Simulation summary

RPBE on r2SCAN geometries predicts that Be diffusion via vacancies in orthorhombic molybdenum mononitride [Pnma] (on the Mo site, paired with a V_Mo, axes b < c < a, rich limits from the pure elements or spontaneous vacancy formation, competing phases ignored) (remark: the same calculation in r2SCAN missed its lab check; the perfect host can distort, which makes this less sure; a structure wasn't relaxed in its final electronic state; diffusion in real samples may be far faster) has a diffusion activation energy at the equilibrium vacancy concentration under Mo-rich conditions of 2.39 eV and a diffusion activation energy at the equilibrium vacancy concentration under N-rich conditions of 1.95 eV.
r2SCAN on HSE06 geometries predicts that the (Mn_Ga–Si_Ga) defect complex in wurtzite gallium nitride (charge +1, spin 2, about Cs symmetry, nucleus: Ga with 4 N at 1.93 to 1.95 Å, 3.23 Å from the atom with the most spin, mean of 2 alike) has an e²qQ/h for ⁶⁹Ga of -2.41 MHz and a Voronoi spin population of the atom of 0.014 electrons.
ωB97M-V//ωB97X-D3(BJ) gives gaseous Cu(acac)(thf) (name: (acetylacetonato)(tetrahydrofuran)copper) (remark: not checked against measurements; the double hybrid and the other functionals disagree) a vertical IE of 6.84 eV.
rev-vdW-DF2 gives the elementary step HCO* + * → CH* + O* on Rh(100) a transition-state C–O bond length for the bond being broken of 2.04 Å, a magnitude of the imaginary frequency at the transition state in the rigid-slab approximation of 391 cm-1, a net Bader charge of the adsorbate at the transition state of -0.78 e and a ΔZPE‡ (forward) of -0.05 eV.
r²SCAN predicts that V migration by the interstitial mechanism in Ta2N [P-31m] has a Q_Bader(V), lowest-energy state of 0.20 e, a local magnetic moment on V in the most stable configuration of 0 μB, a ΔV_rel (ground state) of 19.4 Å3, a minimum V-N distance in the ground state of 1.95 Å and a minimum V-Ta distance in the ground state of 2.15 Å.
r2SCAN+rVV10 predicts that Mo₁ on 3% biaxially strained (tensile) graphene (remark: functionals disagree on its spin) has a nearest-neighbor C distance at the saddle point of the minimum-barrier hop of 2.39 Å, a Δz from the clean surface's topmost atom, at the saddle point of the hop with the lowest activation energy of 2.43 Å, a net Bader charge at the saddle point of the lowest-energy hopping path of 0.38 e and an adatom local spin magnetic moment, magnitude, by Hirshfeld analysis at the saddle of the minimum-barrier hop of 5.15 μB.
r²SCAN gives interstitial H near the interface of Al2O3 on In-terminated InAs(001) (2.0 Å into the InAs from interface 2, the lower cation-terminated (001) face of InAs against Al2O3, bonded to 1 As at charge +1, bonded to 1 In at charge -1) (remark: one site in one model; includes a wider rearrangement of the stack; not converged with the cell's size; the same calculation in HSE06 missed its lab check) an effective Hubbard correlation energy U of the defect at charge 0 of -0.94 eV.
r2SCAN on HSE06 geometries gives F on O's site next to Nb on Hf's site in monoclinic HfO2 [P21/c] (charge -1, spin 1/2, on the O site with 3 Hf at a mean 2.08 Å, about C1 symmetry, nucleus: Nb with 6 O at 2.10 to 2.28 Å and 1 F at 2.24 Å, part of the defect and with the most spin) (remark: transition-metal guests' couplings missed their lab check; this charge is never the stable one; much of the isotropic part may be the PAW potential's error; the PAW potential put a test molecule's isotropic part far off; the orbital term is left out, and may be large; in a test radical the isotropic part was over 25% off the all-electron value) an isotropic hyperfine parameter a(⁹³Nb) of -393 MHz.
LDA gives Pca2₁ HfO2:C (1.56% anion-site substitution, 1.56% of O sites vacant for charge compensation) (zero stress, Hf32CO62 supercell, homogeneous polarization switching via the tetragonal phase) (remark: the same calculation in r2SCAN+rVV10 missed its lab check; real films switch at far lower fields) an intrinsic switching field from the maximum slope of the energy path, forward of 12.2 MV/cm and an intrinsic coercive field for backward switching, from the steepest slope of the energy path of 12.4 MV/cm.
r2SCAN+rVV10 gives the band of the bend of OH bonded to Si (mixed with the Si-O stretch of OH bonded to Si; motion of the slab's own bonds; 2 modes per cell) at the reacting site before the step O-H* + HfCl4 → O-HfCl3* + HCl on (101)-oriented alpha-cristobalite SiO2 with 4.9 Q3 Si-OH surface sites per nm² (simulation cell of 1.6 nm²) a relative weight of the specified vibration in the band of 59 %.
binary-encounter-Bethe (BEB) theory on G0W0 levels//ωB97X-D3(BJ) gives gaseous IrMeF3 (name: trifluoro(methyl)iridium) (remark: not checked against measurements; a ground state's spin is unsure) a maximum total electron ionization cross section σ_max of 11.8 Å² and a position of the maximum in the electron ionisation cross-section of 97 eV.
r2SCAN+rVV10 predicts that a surface O atom (bonded to 2 Ti, and to Hf of the adsorbate; 1.4 Å below the adsorbate-free surface's top heavy atom) beside intact adsorbed Hf(OMe)4 on hydroxylated anatase TiO2 (001) facet with 4.7 singly coordinated OH groups per nm² (coverage = 0.78/nm2) (remark: the real surface's full reconstruction is left out) has a distance from O to its nearest bonded Ti neighbour of 1.83 Å, a max. O-Ti bond distance of 2.03 Å and a surface–adsorbate O–Hf bond length of 2.18 Å.